{"formula": "Ga4NP3", "sg": "R3m", "xc": "HSE06 hybrid DFT", "enthalpy of formation [eV atom⁻¹]": -0.32}